* YNiAlGa [Cmc21]: r2SCAN meta-GGA density of states within about 0.4 eV of the Fermi energy 0.397 states/eV per atom, Hill-averaged shear modulus GH 59.58 GPa, isotropic Young's modulus in the Voigt–Reuss–Hill (VRH) scheme 148.7 GPa, energy relative to the composition-weighted average of YNiGa2 and YNiAl2 in their Cmcm forms -0.600 meV atom⁻¹, VRH Poisson's ratio 0.247, longitudinal wave speed cL in a polycrystal 5.523 km/s